{"formula": "As2Cs3", "sg": "C2/c", "xc": "r2SCAN+rVV10", "formation energy [eV/atom]": -0.6}
{"formula": "KN2Np", "sg": "C2/m", "xc": "r2SCAN", "formation energy [eV/atom]": -1.1}
{"formula": "Sc9HfIn2", "sg": "P4/mmm", "xc": "r2SCAN", "formation energy [eV/atom]": -0.2}
{"formula": "RhTa2Ti5", "sg": "Fmm2", "xc": "r2SCAN", "formation energy [eV/atom]": -0.1}
{"formula": "Ba3NP", "sg": "Pmc21", "xc": "r2SCAN+rVV10", "formation energy [eV/atom]": -1.0}
{"formula": "InLiO6Si2 clinopyroxene", "xc": "r2SCAN", "formation energy [eV/atom]": -2.7}
{"formula": "Ir3PdSi4Sr2", "sg": "P-4m2", "xc": "r2SCAN", "formation energy [eV/atom]": -0.8}
{"formula": "CsKAu4P2", "sg": "I-4m2", "xc": "r2SCAN+rVV10", "formation energy [eV/atom]": -0.4}
{"formula": "SrNiPu2N4", "sg": "Cmcm", "xc": "r2SCAN", "formation energy [eV/atom]": -1.1}
{"formula": "AlH2Rb", "sg": "Pnma", "xc": "r2SCAN", "formation energy [eV/atom]": -0.2}
{"formula": "HfNb2As", "sg": "Cmcm", "xc": "r2SCAN", "formation energy [eV/atom]": -0.6}
{"formula": "Co2GaLa6", "sg": "Immm", "xc": "r2SCAN", "formation energy [eV/atom]": -0.2}
{"formula": "La2Ni4Al5", "sg": "Fmmm", "xc": "r2SCAN", "formation energy [eV/atom]": -0.5}
{"formula": "BiCsI6Mg", "sg": "P312", "xc": "r2SCAN+rVV10", "formation energy [eV/atom]": -1.0}
{"formula": "Br5CdCuTl2", "sg": "Cmc21", "xc": "r2SCAN+rVV10", "formation energy [eV/atom]": -0.8}
{"formula": "C3NO3Sc8", "sg": "R-3m", "xc": "r2SCAN", "formation energy [eV/atom]": -2.0}
{"formula": "Y4Rh7P6", "sg": "Im-3m", "xc": "r2SCAN", "formation energy [eV/atom]": -1.2}
{"formula": "Co2CsO18P6", "sg": "C2/m", "xc": "r2SCAN+U", "formation energy [eV/atom]": -2.3}
{"formula": "AcLiSe3Sn", "sg": "P21/m", "xc": "r2SCAN+rVV10", "formation energy [eV/atom]": -1.4}
{"formula": "Y6CuSb2", "sg": "P-62m", "xc": "r2SCAN+rVV10", "formation energy [eV/atom]": -0.7}
{"formula": "CrGa2Hf", "sg": "Pnma", "xc": "r2SCAN", "formation energy [eV/atom]": -0.4}
{"formula": "BiLiPb2Se4", "sg": "P2/m", "xc": "r2SCAN+rVV10", "formation energy [eV/atom]": -0.7}
{"formula": "CoNi8", "sg": "I4/mmm", "xc": "r2SCAN", "formation energy [eV/atom]": 0.1}
{"formula": "AgBi3O6", "sg": "P21/c", "xc": "r2SCAN", "formation energy [eV/atom]": -1.0}